{"formula": "copper dialuminide (CuAl₂)", "sg": "I4/mcm, #140", "case": "self-supporting film (orientation (101), thickness 0.75 nm), 12 atomic layers thick, terminated on each side by Al 0.34 Å above the next Cu plane before relaxation, ordered top-side O adsorption at 4.3×10¹⁴ atoms/cm²", "xc": "PBEsol on rescaled r2SCAN geometries", "density of states at the Fermi level (per atom of the conductor) [states/(eV atom)]": 0.259}
{"formula": "an N vacancy with added Cl near the interface of Al2O3 on Al0.25Ga0.75N(0001)", "case": "1.5 Å into the Al0.25Ga0.75N from interface 1, the Ga face, (0001), of Al0.25Ga0.75N against Al2O3", "xc": "HSE06", "remark": "one site in one model; shallow levels aren't counted", "stable charge with the Fermi level at the VBM of Al0.25Ga0.75N [e]": 2, "stable charge with the Fermi level at the CBM of Al0.25Ga0.75N [e]": 0.00}
{"formula": "dissociation of adsorbed AlH₂(N(CH₃)₃) into adsorbed AlH₂ and adsorbed N(CH₃)₃ on Al-terminated NiAl(100)", "xc": "RPBE//rev-vdW-DF2", "remark": "this method puts whole depositions too far uphill", "reaction energy (each species adsorbed separately) [eV]": 0.12}
{"formula": "fluorinated rutile SnO₂(110) surface with F coverage of 9.3 nm⁻²", "case": "reaction Sn* + 4 F* + 4 SiH4(g) → Sn vacancy + SnH4(g) + 4 SiH3F(g) at a top Sn atom (originally bonded to 5 O and 1 F), 1.29 nm² surface cell", "xc": "rev-vdW-DF2//r2SCAN+rVV10", "remark": "r2SCAN+rVV10 missed its lab check on which materials etch; sensitive to the slab's thickness; the last uptake includes an O atom's return to its site", "overall reaction energy per atom removed [eV]": 1.68}
{"formula": "amorphous In-Ga-Zn oxide (In:Ga:Zn = 2:1:2)", "case": "O atom (neighbours Ga at 1.83 Å (which has 3 O), Zn at 1.96 Å (4 O), In at 2.12 Å (5 O); 3.17 Å from the defect) at an O vacancy holding one H (charge 0; as H on metal; the missing O was bonded to 2 Ga and 1 Zn; nearest metals Ga at 1.7 Å, Zn at 1.9 Å, Ga at 2.3 Å, Zn at 3.0 Å and In at 3.4 Å)", "xc": "HSE06 on r2SCAN geometries", "remark": "a learned potential made the glass; it may ionize in a larger cell; this form is never the stable one in HSE06", "net s spin on the atom (in its PAW sphere) [electrons]": 0.008, "net p spin on the atom (in its PAW sphere) [electrons]": 0.042}
{"formula": "monolayer of In₂SeTe₂ adopting the α-In₂Se₃ structure, layer sequence Te–In–Se–In–Te from top to bottom", "case": "coherent polarization switching at fixed lattice, from fourfold-coordinated metal at the bottom and sixfold at the top, s = path length over all atoms", "xc": "r2SCAN+rVV10", "remark": "not checked against measurements", "electrostatic potential step at s = 0.29 Å (vacuum above minus below) [V]": -1.13, "electrostatic potential step at s = 0.58 Å (vacuum above minus below) [V]": -1.08, "electrostatic potential step at s = 0.88 Å (vacuum above minus below) [V]": -1.02, "electrostatic potential step at s = 1.18 Å (vacuum above minus below) [V]": -0.91, "electrostatic potential step at s = 1.48 Å (vacuum above minus below) [V]": -0.77, "electrostatic potential step at s = 1.78 Å (vacuum above minus below) [V]": -0.54}
{"formula": "CH₃N(CH₂)CH₂CH₂N(CH₃)CH₃* dissociation to CH₃N(CH₃)CH₂CH₂N(CH₂)CH₂* + H* on the CoSi₂(110) surface exposing both Co and Si", "xc": "optB88-vdW//rev-vdW-DF2", "remark": "the same calculation in rev-vdW-DF2 missed its lab check; the barrier may be too low, as DFT didn't follow the whole path", "activation barrier from the adsorbed reactant [eV]": 1.18}
{"formula": "monoclinic HfO2", "sg": "P21/c", "case": "S on O's site next to interstitial Cu, charge +2, spin 1/2, on the O site with 3 Hf at a mean 2.08 Å, about C1 symmetry, nucleus: O with 1 Cu at 1.95 Å and 3 Hf at 2.14 to 2.18 Å, 1.95 Å from the atom with the most spin", "xc": "HSE06", "net p spin on the atom (in its PAW sphere) [electrons]": 0.074}
{"formula": "Zn atom inserted into amorphous Y₂O₃", "case": "EF = E_CBM − Eg/2", "xc": "PBEsol on r2SCAN geometries", "remark": "not checked against measurements; a learned potential made the glass", "most stable charge state [e]": 2}
{"formula": "H₂O* + F* → HF* + OH* on Rh(100)", "xc": "harmonic transition-state theory on optB88-vdW//rev-vdW-DF2", "remark": "the same calculation in rev-vdW-DF2 missed its lab check on barriers; a lower minimum lies just before the saddle; no saddle was found on the path", "log10 of the forward rate constant in s⁻¹ (200 °C, per site at unit coverages)": 12.1, "log10 of the forward rate constant in s⁻¹ (300 °C, per site at unit coverages)": 12.4, "log10 of the forward rate constant in s⁻¹ (400 °C, per site at unit coverages)": 12.7}
{"formula": "freestanding (101)-oriented tetragonal Hf₀.₅Zr₀.₅O₂ (P42/nmc) thin film with a thickness of 6 cation layers", "case": "indexed on a 3.6 × 3.6 × 5.2 Å cell, Hf/Zr in alternating planes, bare, 1 Zn_Hf + 1 V_O per 45 Å² cell, dopants in the middle layers", "xc": "one-shot HSE06 on r2SCAN+rVV10 orbitals and geometries", "remark": "not checked against measurements; the doped film is only metastable; the k-mesh can miss a band edge", "ionisation energy (face with the higher vacuum level) [eV]": 7.90, "ionisation energy (face with the lower vacuum level) [eV]": 7.65, "electron affinity (face with the higher vacuum level) [eV]": 2.33, "electron affinity (face with the lower vacuum level) [eV]": 2.08, "calculated band gap (counting any surface states) [eV]": 5.57}
{"formula": "bare Pt(111)", "case": "ordered monolayer of the phosphonic acid C6H7O3P (R-PO(OH)2 → RPO3H* + ½ H2, R = phenyl)", "xc": "r2SCAN+rVV10 on rev-vdW-DF2 geometries", "remark": "not checked against measurements; a small difference, which magnifies errors; at one density or more, includes a rearrangement of the surface", "reaction energy per added molecule (on going from 4.28 to 5.00 per nm², negative if favourable) [eV]": -2.0}
{"formula": "O_i defect in amorphous In-Zn oxide, cation ratio In:Zn = 2:1", "case": "where at net charge 0 the defect is a peroxide dumbbell, its two O ends bound to In at 2.21/2.37 Å and 2.18/2.18 Å respectively", "xc": "HSE06", "remark": "a learned potential made the glass; not checked against measurements, and a related check on crystals missed; a single hole may be bound too weakly; one site in one model; includes a lasting rearrangement of the glass", "effective correlation energy U [eV]": -1.55}
{"formula": "an O vacancy near the interface of SiO2 on the polar faces of 4H-SiC", "case": "3.1 Å into the amorphous SiO2 from interface 1, the Si face, (0001), of 4H-SiC against SiO2, total charge 0, reaction: Si-Si + a free H atom → Si• + H-Si, or a bridge of H", "xc": "r2SCAN+rVV10", "remark": "one path at one site in one model; the reactants have a lower arrangement; not checked against measurements", "forward barrier [eV]": 0.69, "reaction energy (final less initial state) [eV]": -1.24}
{"formula": "pristine RuAl(110)", "case": "ordered monolayer of the carboxylic acid C7HF5O2 (R-COOH → RCOO* + ½ H2, R = pentafluorophenyl), 3.19 molecules/nm², 2 per cell", "xc": "optB88-vdW on rev-vdW-DF2 geometries", "remark": "this kind of calculation missed its lab check; r2SCAN+rVV10's magnetism here may be an artefact; such changes were mostly too negative; noisy by about 0.05 eV", "change in work function on coating [eV]": 0.30}
{"formula": "aqueous cleavage of the Si-Ge bond of Si(OH)-Ge at a corner of a ten-atom cage cut from silicon and capped with H, as on a (111) face, with Si elsewhere (a cluster model of SiGe) by water", "case": "in neat water with 3 additional explicit waters, direct route without adduct formation", "xc": "ωB97M-V/SMD//B3LYP-D4", "remark": "this method missed its lab check", "Gibbs energy of the reactant complex relative to the separated reactants (25 °C) [kJ/mol]": 13.6, "Gibbs energy of the intermediate relative to the separated reactants (with the bond broken and a new group on the center, 25 °C) [kJ/mol]": 72.3, "Gibbs energy of the second transition state relative to the separated reactants (H transfer, 25 °C) [kJ/mol]": 75.1, "Gibbs energy of the product complex relative to the separated reactants (25 °C) [kJ/mol]": -42.7}
{"formula": "the gas-phase abstraction Pt(CH3)3Cp + O → Pt(CH2)(CH3)2Cp + OH", "xc": "ωB97M-V//ωB97X-D3(BJ)", "Eckart tunneling factor at the highest transition state (100 °C)": 1.3, "Eckart tunneling factor at the highest transition state (200 °C)": 1.2, "Eckart tunneling factor at the highest transition state (300 °C)": 1.1, "Eckart tunneling factor at the highest transition state (400 °C)": 1.1}
{"formula": "zirconium diboride (ZrB₂)", "sg": "P6/mmm, #191", "case": "substitutional Sn on the B site, chemical potentials bounded by the elemental phases or spontaneous vacancy formation, competing compounds not considered", "xc": "PBEsol on r2SCAN geometries", "remark": "not checked against measurements; may not be converged with the cell's size", "solution energy (Zr-rich, Sn from bulk Sn) [eV]": 5.18, "solution energy (B-rich, Sn from bulk Sn) [eV]": 6.80}
{"formula": "amorphous Al₂O₃ with a surface OH density of 7.2 nm⁻²", "case": "C atom (in C11H24N3Zr; bonded to 3 H and N; one of 6 alike) of reacted ZrCp(NMe2)3 (turned into C11H24N3Zr (with H from the slab, on O)), coverage = 0.45/nm2", "xc": "r2SCAN on r2SCAN+rVV10 geometries", "remark": "one small patch, and a learned potential made the glass; the surface is metastable, as it has a lower form; other products may be lower", "Bader charge of C (ground state) [e]": 0.24, "Bader charge of C (with the core hole, counting its charge) [e]": -0.78, "adsorbate's gain of Bader electrons with the core hole (which overstates the charge transfer)": 0.08, "range of the initial-state C 1s shifts over the like atoms (highest less lowest) [eV]": 0.53}
{"formula": "amorphous SiO₂ surface with 4.1 OH groups per square nanometer", "case": "reaction O-H* + O-Zr(OH)3* → (O)2Zr(OH)2* + H2O (condensation; following O-H* + ZrCl4 → O-ZrCl3* + HCl and then O-ZrCl3* + H2O → O-ZrCl2(OH)* + HCl and then O-ZrCl2(OH)* + H2O → O-ZrCl(OH)2* + HCl and then O-ZrCl(OH)2* + H2O → O-Zr(OH)3* + HCl; the grafted Zr is bonded to one O and one OH of the surface), 1.45 nm² supercell", "xc": "r2SCAN+rVV10", "remark": "not checked against measurements; may be largely strain; one patch of a glass that a learned potential made", "activation barrier [eV]": 0.38, "reverse barrier (from the adsorbed products) [eV]": 0.44, "overall barrier (largest rise from any state to a later one, desorption included) [eV]": 0.58}
{"formula": "solid Re(Et)O3", "case": "crystalline molecular solid, P21/c symmetry, primitive-cell Z = 4", "xc": "rev-vdW-DF2", "remark": "this method missed its lab check on differences between like compounds; melting and decomposition are ignored; this method overstates metal-organics' vapor pressures, on average over tenfold; this functional's sublimation energies depend on the pseudopotentials", "log10 of the vapor pressure in Pa (-50 °C)": -0.7, "log10 of the vapor pressure in Pa (0 °C)": 2.1, "log10 of the vapor pressure in Pa (25 °C)": 3.2, "log10 of the vapor pressure in Pa (50 °C)": 4.1, "sublimation temperature at a vapor pressure of 1 Torr [K]": 273}
{"formula": "amorphous In-Ga-O with In:Ga = 2:1", "case": "O atom (bonded to 2 In and 1 Ga; 3.16 Å from the defect) at an O vacancy holding two H (charge +2; as one H on metal and a hydroxyl; the missing O was bonded to 2 In and 2 Ga; nearest metals Ga at 1.9 Å, In at 2.2 Å, In at 2.3 Å, Ga at 3.3 Å and Ga at 3.5 Å)", "xc": "r2SCAN", "remark": "such values missed their lab check; a learned potential made the glass", "quadrupole coupling C_Q of ¹⁷O [MHz]": 3.38, "field-gradient asymmetry η": 0.71}
{"formula": "baddeleyite (zirconium dioxide)", "case": "substitutional Be on the Zr site, total spin moment of 0 μB in the 0 charge state and 1 μB in the -1 charge state, with a metastable structure in the 0 charge state", "xc": "HSE06", "remark": "it has rearranged away from the named sites; the same atoms are lower as another defect; one charge is never the lowest (negative U); from an extrapolated curve; such values missed their lab check", "relaxation energy (charge 0, from the geometry of charge -1) [eV]": 2.60, "Huang Rhys factor (charge 0, from the geometry of charge -1)": 42, "relaxation energy (charge -1, from the geometry of charge 0) [eV]": 4.33, "Huang Rhys factor (charge -1, from the geometry of charge 0)": 110}
{"formula": "amorphous In-Zn-O with In:Zn = 1:2", "case": "In atom (bonded to 6 O; 2.85 Å from the defect) at interstitial H (charge -1; as a hydroxyl; nearest metals In at 2.5 Å, In at 2.6 Å, In at 2.8 Å, In at 2.9 Å and In at 3.3 Å)", "xc": "HSE06 on r2SCAN geometries", "remark": "such values missed their lab check, which had only other elements; a learned potential made the glass; metals trap two of the electrons, and in HSE06 such forms are almost never as stable as charge +1; includes a lasting rearrangement of the glass", "quadrupole coupling C_Q of ¹¹⁵In [MHz]": -157}